* h-BN-like bulk Al0.75Sc0.25N (layers kept flat) with 4.17% cation-site Zn and 4.17% anion-site O substitution, stress-free, one quasi-random Al34Sc12Zn2N46O2 cell: r2SCAN+rVV10 effective coordination number of N 4.5, mean bond length of N 1.995 Å, effective coordination number of O 4.0, mean bond length of O 2.027 Å